Calculated properties

r²SCAN+rVV10 predicts that the reaction GeCl2(g) + H* → GeHCl2* (insertion in a surface bond) at a surface Si atom on H/Si(111) (A = 1.15 nm² per surface cell) has a Ge-Si distance at the transition state (a bond that the reaction forms) of 2.44 Å, a Ge-H distance at the transition state (a bond that the reaction forms) of 1.72 Å, a Si-H distance at the transition state (a bond that the reaction breaks) of 1.92 Å and a lower bound on the transition state's imaginary frequency of 272 cm-1.